First-principles data

Formula	System	Functional	Remark	Result
SiC_ad → C$_{ad}$ + Si_ad on Al/Rh-terminated RhAl(110)	-	rev-vdW-DF2	not checked against measurements	ΔE of reaction with adsorbates at infinite separation 0.34 eV
reaction Ti(N(CH3)2)3(Cp)* + H* → Ti(N(CH3)2)2(Cp)* + HN(CH3)2* on Al-terminated γ-TiAl(110)	-	RPBE//rev-vdW-DF2	this method puts whole depositions too far uphill	ΔE of reaction with adsorbates at infinite separation -0.97 eV
Si(001)-(2×1):H surface with SB steps of the nonrebonded type, bare only at the reaction site	reaction PH2* + H* → PH* + H2(g) (elimination from an adsorbed fragment; the group's H leaves with the other site's H, and its P atom bonds to that site) at two neighbouring atoms of a step's edge (Si-PH2 and Si-H), cell cross-section 4.73 nm² parallel to the surface	HSE06-D3(BJ)//r2SCAN+rVV10	not checked against measurements	reaction energy including product desorption 1.24 eV; energy of reaction to the adsorbed products (desorption not included) 1.16 eV; desorption energy of the gaseous product 0.08 eV
monolayer MoS2	etch step F2(g) → 2 F (together on 1 S) (F2 breaking its F-F bond), simulation cell with a 1.40 nm² cross-section parallel to the surface	HSE06-D3(BJ)//r2SCAN+rVV10	not checked against measurements	ΔE$_{rxn}$ (separated reactants → product) -1.69 eV
the reaction Ni(CH3CH(CH3)NC(CH2)NCH(CH3)CH3)* → Ni* + CH3CH(CH3)NC(CH2)NCH(CH3)CH3* on Ni/Si-terminated NiSi(111)	-	rev-vdW-DF2	this method puts whole depositions too far uphill	ΔE of reaction with adsorbates at infinite separation -0.05 eV
SiClCH3(a) → CH3(a) + SiCl(a) at the Si-terminated WSi2(112) surface, tetragonal polymorph	-	optB88-vdW//rev-vdW-DF2	not checked against measurements	ΔE of reaction with adsorbates at infinite separation -0.11 eV
otherwise clean silicon (001)-2×1 surface with one arsenic atom just beneath the site	reaction H* + H* → H2(g) (recombinative desorption) at neighbouring atoms of two dimers in one row (Si-H and Si-H), cell cross-section 2.36 nm² parallel to the surface	RPBE//r2SCAN+rVV10	not checked against measurements; a bare dimer is flat rather than buckled in some state	reaction energy including product desorption 1.60 eV; energy of reaction to the adsorbed products (desorption not included) 2.21 eV
surface decomposition of AlCl3F* to AlCl2F* + Cl* on the Al termination of Al3Ta(110)	-	RPBE//rev-vdW-DF2	this method puts whole depositions too far uphill	ΔE of reaction with adsorbates at infinite separation -0.26 eV
reaction MoHCp2* → MoCp2* + H* on Mo/N-terminated β-Mo2N(001)	-	rev-vdW-DF2	this method puts whole depositions too far uphill	ΔE of reaction with adsorbates at infinite separation -0.16 eV
Ru(10-11): cyclo[CCH(O)CH$_{2}$CHCHCH]* → cyclo[CCH(O)CHCHCHCH]* + H*	-	r2SCAN+rVV10//rev-vdW-DF2	not checked against measurements	ΔE of reaction with adsorbates at infinite separation -0.58 eV
surface reaction cyclo[CH$_{2}$CHCHCHCHCH](ads) → C$_{6}$H$_{6}$(ads) + H(ads) on W(110)	-	RPBE//rev-vdW-DF2	not checked against measurements	ΔE of reaction with adsorbates at infinite separation -0.86 eV
MoO$_{2}$F$_{2}$* + Zn* → MoO$_{2}$F* + ZnF* on Mo(110)	-	r2SCAN+rVV10//rev-vdW-DF2	this method puts whole depositions too far uphill	ΔE of reaction with adsorbates at infinite separation 0.02 eV